First-principles data

[PBE] TlGaSTe (Pm): mean distance from the Tl site to its 4 nearest neighbours = 2.829 Å